Computed values

α-cristobalite SiO₂(101) surface with 4.9 NH₂ groups per nm², reaction Ru(tmm)(CO)3 → Ru(tmm)(CO)2* + CO (Ru(tmm)(CO)3 = tricarbonyl(trimethylenemethane)ruthenium), 1.63 nm² cell, gas at 10 Pa
functional: transition-state theory on r2SCAN+rVV10
remark: this method missed its lab check on sticking probabilities; a lower path may exist; the slab has a lower form; the surface is metastable, as it has a lower form
Arrhenius activation energy at 250 °C, relative to the adsorbed state: 1.58 eV
log10(ν / s⁻¹) of the reaction out of the adsorbed state at 250 °C: 13.0
log k (base 10, k in s⁻¹) for the surface reaction from the adsorbed state at 250 °C: -2.2
decadic logarithm of the reverse reaction rate constant, k in s⁻¹, at 250 °C: 5.8
log10 of the reactive uptake coefficient at 250 °C: -14.7

w-CoO(0001) with a bridging OH density of 5.7 × 10¹⁴ cm⁻² (Co native oxide model), reaction O-H* + Hf(NMe2)4 → O-Hf(NMe2)3* + HNMe2 (Hf(NMe2)4 = tetrakis(dimethylamido)hafnium) at a full inhibitor layer of bis(dimethylamino)dimethylsilane (bound by SiMe2(NMe2)2 + H* → SiC4H12N* + C2H7N; 2.8 per nm²), less one molecule per cell,, 1.40 nm² cell, gas at 10 Pa
functional: transition-state theory on optB88-vdW//r2SCAN+rVV10
remark: not checked against measurements; from a constrained structure, not a true saddle; this method nearly closes the oxide's gap; with estimated vibrations
Arrhenius activation energy at 250 °C, relative to the adsorbed state: 0.58 eV
log k (base 10, k in s⁻¹) for the surface reaction from the adsorbed state at 250 °C: 4.3
decadic logarithm of the reverse reaction rate constant, k in s⁻¹, at 250 °C: 10.9
log10 of the reactive uptake coefficient at 250 °C: -5.6

clean TiN(100), reaction [C3H3N2]* + Ru(EtCp)2 → EtCp* + [C3H3N2]Ru(EtCp)* (Ru(EtCp)2 = bis(ethylcyclopentadienyl)ruthenium) at a full inhibitor layer of imidazole (bound by imidazole → C3H3N2* + ½ H2; 3.9 per nm²), 1.78 nm² cell, gas at 10 Pa
functional: transition-state theory on optB88-vdW//r2SCAN+rVV10
remark: not checked against measurements; from a constrained structure, not a true saddle; other bonds change too; with estimated vibrations
Arrhenius activation energy at 250 °C, relative to the adsorbed state: 1.53 eV
log k (base 10, k in s⁻¹) for the surface reaction from the adsorbed state at 250 °C: -1.3
decadic logarithm of the reverse reaction rate constant, k in s⁻¹, at 250 °C: 0.7
log10 of the site-normalised forward rate (s⁻¹) at 250 °C, reverse step neglected: -5.5

a-HfO₂ slab with 6.7 surface OH per nm², reaction MoCl5 → MoCl4* + Cl* at a full inhibitor layer of acetylacetone (enol) (bound by Hacac + OH* → C5H7O2* + H2O; 3.3 per nm²), less one molecule per cell,, 1.19 nm² cell, gas at 10 Pa
functional: transition-state theory on HSE06-D3(BJ)//r2SCAN+rVV10
remark: not checked against measurements; from a constrained structure, not a true saddle; its electronic state is in doubt; one patch of a glass that a learned potential made; the inhibitors move aside, over an unknown barrier; the top may be a constrained point on the way into the layer; with estimated vibrations
Arrhenius activation energy at 400 °C, relative to the adsorbed state: 0.10 eV
log k (base 10, k in s⁻¹) for the surface reaction from the adsorbed state at 400 °C: 11.3
log10 of the site-normalised forward rate (s⁻¹) at 400 °C, reverse step neglected: 3.3

Cu(100), with half a layer of Cl in fourfold hollows (c(2×2)), reaction MoO2Cl2 → MoO2Cl2 (which only trades Cl with the surface, and is left with no bond to it), 1.01 nm² cell, gas at 10 Pa
functional: transition-state theory on rev-vdW-DF2//r2SCAN+rVV10
remark: this method missed its lab check on sticking probabilities; a higher saddle may lie on the way; the saddle may be that of another motion
Arrhenius activation energy at 250 °C, relative to the adsorbed state: 0.68 eV
log k (base 10, k in s⁻¹) for the surface reaction from the adsorbed state at 250 °C: 5.0
log10 of the site-normalised forward rate (s⁻¹) at 250 °C, reverse step neglected: -4.9

clean (111) surface of platinum, reaction C5H4N* + H2 → pyridine + H* at a full inhibitor layer of pyridine (bound by pyridine → C5H4N* + ½ H2; 4.2 per nm²), 1.67 nm² cell, gas at 10 Pa
functional: transition-state theory on optB88-vdW//r2SCAN+rVV10
remark: r2SCAN+rVV10 missed its lab check on layers' densities and losses
Arrhenius activation energy at 250 °C, relative to the adsorbed state: 0.54 eV
log k (base 10, k in s⁻¹) for the surface reaction from the adsorbed state at 250 °C: 5.7
decadic logarithm of the reverse reaction rate constant, k in s⁻¹, at 250 °C: 6.1
Arrhenius-form activation energy for release of the gaseous product from the surface at 250 °C: 0.93 eV
log10 of the first-order rate constant for desorption of the gaseous product in s⁻¹ at 250 °C: 8.2
log10 of the reactive uptake coefficient at 250 °C: -7.2

clean (001) surface of C54-type TiSi₂, reaction C2H5O* + H2 → EtOH + H* at a full inhibitor layer of ethanol (bound by EtOH → C2H5O* + H*; 5.1 per nm²), 1.57 nm² cell, gas at 10 Pa
functional: transition-state theory on optB88-vdW//r2SCAN+rVV10
remark: r2SCAN+rVV10 missed its lab check on layers' densities and losses; the reference surface relaxed to a lower form; the slab has a lower form; the surface rearranged as it relaxed
Arrhenius activation energy at 250 °C, relative to the adsorbed state: 0.89 eV
log k (base 10, k in s⁻¹) for the surface reaction from the adsorbed state at 250 °C: -0.1
log10 of the reactive uptake coefficient at 250 °C: -14.8

clean (110) surface of molybdenum, reaction ZnEt2 → C4H9Zn* + H* (by C-H scission; ZnEt2 = diethylzinc) at a full inhibitor layer of butanethiol (bound by BuSH → C4H9S* + ½ H2; 5.9 per nm²), 1.54 nm² cell, gas at 10 Pa
functional: transition-state theory on r2SCAN+rVV10
remark: not checked against measurements; from a constrained structure, not a true saddle; the inhibitors move aside, over an unknown barrier; the top may be a constrained point on the way into the layer; with estimated vibrations
Arrhenius activation energy at 250 °C, relative to the adsorbed state: 1.99 eV
log10(ν / s⁻¹) of the reaction out of the adsorbed state at 250 °C: 12.7
log k (base 10, k in s⁻¹) for the surface reaction from the adsorbed state at 250 °C: -6.5
log10 of the reactive uptake coefficient at 250 °C: -20.3

Si(100)-(2×1), with one H on each dimer atom, carrying the product of Ru(chd)(CO)3 → Ru(chd)(CO)2* + CO, reaction RuH(chd)(CO)2* + H2 → RuH(chd)(CO)(H2)* + CO, 1.18 nm² cell, gas at 10 Pa
functional: transition-state theory on rev-vdW-DF2//r2SCAN+rVV10
remark: not checked against measurements; an unconfirmed saddle; other bonds change too; the saddle may be that of another motion; with estimated vibrations
Arrhenius activation energy at 250 °C, relative to the adsorbed state: 1.91 eV
log k (base 10, k in s⁻¹) for the surface reaction from the adsorbed state at 250 °C: -8.6
decadic logarithm of the reverse reaction rate constant, k in s⁻¹, at 250 °C: 9.7
log10 of the reactive uptake coefficient at 250 °C: -21.2

a-Al₂O₃ slab with 7.2 surface OH per nm², reaction O-H* + InCp → O-In* + CpH (InCp = (cyclopentadienyl)indium) at a full inhibitor layer of (dimethylamino)trimethylsilane (bound by SiMe3(NMe2) + H* → SiC3H9* + C2H7N; 2.7 per nm²), less one molecule per cell,, 1.11 nm² cell, gas at 10 Pa
functional: transition-state theory on HSE06-D3(BJ)//r2SCAN+rVV10
remark: not checked against measurements; one patch of a glass that a learned potential made; the slab has a lower form; with estimated vibrations
Arrhenius activation energy at 250 °C, relative to the adsorbed state: 0.76 eV
log k (base 10, k in s⁻¹) for the surface reaction from the adsorbed state at 250 °C: 5.1
decadic logarithm of the reverse reaction rate constant, k in s⁻¹, at 250 °C: 2.3
Arrhenius-form activation energy for release of the gaseous product from the surface at 250 °C: 0.55 eV
log10 of the first-order rate constant for desorption of the gaseous product in s⁻¹ at 250 °C: 11.0
log10 of the reactive uptake coefficient at 250 °C: -2.6

clean (110) surface of tungsten, reaction MoCl5 → MoCl4* + Cl* at a full inhibitor layer of acetone (bound by acetone → C3H5O* + ½ H2; 4.7 per nm²), less one molecule per cell,, 1.48 nm² cell, gas at 10 Pa
functional: transition-state theory on r2SCAN+rVV10
remark: not checked against measurements; the inhibitors move aside, over an unknown barrier; with estimated vibrations
Arrhenius activation energy at 400 °C, relative to the adsorbed state: 0.49 eV
log10(ν / s⁻¹) of the reaction out of the adsorbed state at 400 °C: 13.2
log k (base 10, k in s⁻¹) for the surface reaction from the adsorbed state at 400 °C: 9.6
decadic logarithm of the reverse reaction rate constant, k in s⁻¹, at 400 °C: 12.0
log10 of the site-normalised forward rate (s⁻¹) at 400 °C, reverse step neglected: 4.1

Cu2O(100) with 5.6 bridging OH per nm² (a model of copper's native oxide), carrying the product of O-H* + RuCpEt(CO)2 → O-RuEt(CO)2* + CpH, reaction RuEt(CO)2* + H2 → RuH(CO)2* + C2H6, 1.43 nm² cell, gas at 10 Pa
functional: transition-state theory on rev-vdW-DF2//r2SCAN+rVV10
remark: not checked against measurements; a higher saddle may lie on the way; the path was followed in a higher electronic state; the precursor's own reaction is doubtful
Arrhenius activation energy at 250 °C, relative to the adsorbed state: 1.10 eV
log k (base 10, k in s⁻¹) for the surface reaction from the adsorbed state at 250 °C: -0.2
log10 of the reactive uptake coefficient at 250 °C: -13.2

Ge(100) (2×1) reconstructed surface with every dimer atom capped by one H, reaction aniline → NHPh* + H* (by N-H scission), 1.28 nm² cell, gas at 10 Pa
functional: transition-state theory on ωB97M-V//r2SCAN+rVV10
remark: r2SCAN+rVV10 missed its lab check on sticking probabilities
Arrhenius activation energy at 250 °C, relative to the adsorbed state: 1.20 eV
log k (base 10, k in s⁻¹) for the surface reaction from the adsorbed state at 250 °C: -0.2
decadic logarithm of the reverse reaction rate constant, k in s⁻¹, at 250 °C: 3.7
log10 of the site-normalised forward rate (s⁻¹) at 250 °C, reverse step neglected: -8.5

bare Ru(0001), reaction Hf(MeCp)2Me(OMe) → C14H19HfO* + H* (by C-H scission; Hf(MeCp)2Me(OMe) = methoxo(methyl)bis(methylcyclopentadienyl)hafnium), 1.01 nm² cell, gas at 10 Pa
functional: transition-state theory on rev-vdW-DF2//r2SCAN+rVV10
remark: this method missed its lab check on sticking probabilities; crowded by its periodic images; other bonds change too; the adsorbed molecule has a nearly broken bond
Arrhenius activation energy at 250 °C, relative to the adsorbed state: 0.06 eV
log k (base 10, k in s⁻¹) for the surface reaction from the adsorbed state at 250 °C: 12.7

hydroxylated wurtzite ZnO(0001), with 5.6 bridging OH per nm², reaction [C4H9S]* + Ru(EtCp)2 → EtCp* + [C4H9S]Ru(EtCp) (Ru(EtCp)2 = bis(ethylcyclopentadienyl)ruthenium) at a full inhibitor layer of butanethiol (bound by BuSH + OH* → C4H9S* + H2O; 5.5 per nm²), 1.44 nm² cell, gas at 10 Pa
functional: transition-state theory on optB88-vdW//r2SCAN+rVV10
remark: not checked against measurements; from a constrained structure, not a true saddle; the polar slab has an unscreened field; with estimated vibrations
Arrhenius activation energy at 250 °C, relative to the adsorbed state: 8.84 eV
log k (base 10, k in s⁻¹) for the surface reaction from the adsorbed state at 250 °C: -71.5
log10 of the reactive uptake coefficient at 250 °C: -84.5

GaN(0001) with a mixed 3:1 OH:H₂O termination, one group on every top Ga atom, reaction O-H* + Ru(EtCp)2 → O-Ru(EtCp)* + EtCpH (Ru(EtCp)2 = bis(ethylcyclopentadienyl)ruthenium), 1.05 nm² cell, gas at 10 Pa
functional: transition-state theory on r2SCAN+rVV10
remark: this method missed its lab check on sticking probabilities; a lower path may exist; the polar slab has an unscreened field; the slab has a lower form
Arrhenius activation energy at 250 °C, relative to the adsorbed state: 2.42 eV
log10(ν / s⁻¹) of the reaction out of the adsorbed state at 250 °C: 12.3
log k (base 10, k in s⁻¹) for the surface reaction from the adsorbed state at 250 °C: -11.1
decadic logarithm of the reverse reaction rate constant, k in s⁻¹, at 250 °C: 4.9
log10 of the reactive uptake coefficient at 250 °C: -21.7

clean (0001) surface of cobalt, reaction MoO2Cl2 → MoOCl2* + O* at a full inhibitor layer of butylphosphonic acid (bound by BuPO3H2 → PC4H10O3* + ½ H2; 5.4 per nm²), 1.47 nm² cell, gas at 10 Pa
functional: transition-state theory on rev-vdW-DF2//r2SCAN+rVV10
remark: not checked against measurements; a higher saddle may lie on the way; an unconfirmed saddle; the inhibitors move aside, over an unknown barrier; the top may be a constrained point on the way into the layer; with estimated vibrations
Arrhenius activation energy at 400 °C, relative to the adsorbed state: 4.42 eV
log k (base 10, k in s⁻¹) for the surface reaction from the adsorbed state at 400 °C: -20.6
decadic logarithm of the reverse reaction rate constant, k in s⁻¹, at 400 °C: -3.5
log10 of the site-normalised forward rate (s⁻¹) at 400 °C, reverse step neglected: -31.2

amorphous Ta2O5 with 4.7 OH per nm², reaction O-H* + MoCl5 → O-MoCl4* + HCl at a full inhibitor layer of trimethoxy(propyl)silane (bound by Si(nPr)(OMe)3 + H* → SiC5H13O2* + CH4O; 1.6 per nm²), less one molecule per cell,, 1.27 nm² cell, gas at 10 Pa
functional: transition-state theory on optB88-vdW//r2SCAN+rVV10
remark: not checked against measurements; one patch of a glass that a learned potential made; the slab has a lower form; with estimated vibrations
Arrhenius activation energy at 400 °C, relative to the adsorbed state: 0.49 eV
log k (base 10, k in s⁻¹) for the surface reaction from the adsorbed state at 400 °C: 9.6
decadic logarithm of the reverse reaction rate constant, k in s⁻¹, at 400 °C: 9.0
log10 of the reactive uptake coefficient at 400 °C: 0.0

amorphous MoO₃ with 4.1 OH/nm² (model of the native oxide on Mo), reaction [C4H10O3P]* + Ru(tmm)(CO)3 → [C4H10O3P]Ru(tmm)(CO)2* + CO (Ru(tmm)(CO)3 = tricarbonyl(trimethylenemethane)ruthenium) at a full inhibitor layer of butylphosphonic acid (bound by BuPO3H2 + OH* → PC4H10O3* + H2O; 3.4 per nm²), 1.46 nm² cell, gas at 10 Pa
functional: transition-state theory on optB88-vdW//r2SCAN+rVV10
remark: not checked against measurements; an unconfirmed saddle; one patch of a glass that a learned potential made; with estimated vibrations
Arrhenius activation energy at 250 °C, relative to the adsorbed state: 1.75 eV
log k (base 10, k in s⁻¹) for the surface reaction from the adsorbed state at 250 °C: -2.9
decadic logarithm of the reverse reaction rate constant, k in s⁻¹, at 250 °C: 9.1
log10 of the reactive uptake coefficient at 250 °C: -14.6